Simulation summary

PET-OMat-S (machine-learned potential) run on Hf5Ru4In (space group P4/mmm), (110) surface, 4.5 Å film finished: surface energy = 1.7 J/m2
PBEsol run on monoclinic PdZrSrTe3(010) (space group P21/m), film 6.2 angstroms in thickness finished: surface energy = 0.8 J/m2